compound; space group; case; theory; remark; result
Mg3SSe2; Immm; +1% biaxial strain in the (001) plane; PBEsol; without LO-TO splitting; highest optical phonon frequency at Γ 258 cm⁻¹
ScIn4N5; #87; -; PBEsol; doubtful; "one-third of the trace of the high-frequency dielectric tensor 9.905; isotropically averaged refractive index n(λ → ∞) 3.147"
MgGa2HfO6; #146; +2.4% strain along [11-20], no Poisson relaxation; r2SCAN; -; "lowest optical phonon frequency at Γ (imaginary shown as negative) 135.9 cm⁻¹; one-third of the trace of the high-frequency dielectric tensor 3.977; isotropically averaged refractive index n(λ → ∞) 1.994"
CdYAsSe; #160; -; PBEsol; -; volume per atom 30.6 Å^3/atom
MnCo3; R-3m; -; r2SCAN; -; "ρ_calc 8.209 g/cm^3; average nearest-neighbor distance 2.490 Å; lattice parameter a 2.590 Å; c 24.20 Å; mean bond length between the Mn site and its 12 nearest neighbours 2.572 Å"
K2NaAgF6; Fm-3m; -; MS1; doubtful: a missing or small moment may come from starting with too little spin, or none; E_f -2.10 eV atom⁻¹
ScAl3N4; #160; +1.5% biaxial strain parallel to (0001); r2SCAN; -; "lowest optical phonon frequency at Γ (imaginary shown as negative) 106.8 cm⁻¹; one-third of the trace of the high-frequency dielectric tensor 4.938; isotropically averaged refractive index n(λ → ∞) 2.222; birefringence (ne − no) -0.060"
Y2Rh4AlGa3; #38; -; HSE06; -; N(E) within ~0.2 eV of EF 0.397 states/eV per atom
Cd2Br3Cl3; #5; -; PBEsol; -; "shortest bond length from Cl to its first coordination sphere 2.398 Å; longest Cl–X distance (X = first-shell neighbor) 2.493 Å"
TaPt; Pmma; +2% uniaxial strain along [001]; OFR2; -; volume per atom 16.2 Å^3/atom
Mg3Pt2Au; P4/mmm; -0.75% biaxial strain in the (110) plane; HSE06; without LO-TO splitting; highest optical phonon frequency at Γ 322 cm⁻¹
Sn3PtS6Se2; #156; +2.4% strain along [11-20], no Poisson relaxation; PET-OMat-S+D3(BJ) (machine-learned potential); -; lowest optical phonon frequency at Γ (imaginary shown as negative) 12.07 cm⁻¹